First-principles data

Crystal & Symmetry & Functional & Remark & Bulk modulus [GPa] \\
\hline
MoPt2Ni2 & C2/m & SevenNet-0 (machine-learned potential) & doubtful: it relaxed to a cell whose proportions differ from the given one's by over 8% & 232 \\
Zr₂AuAs₄ & P-4m2 & PET-OMat-S (machine-learned potential) & - & 107 \\
Ta₃Al₅ & Cmmm & GAM & - & 159 \\
CaIrCuZn & R3m & DFT-PBEsol & - & 70 \\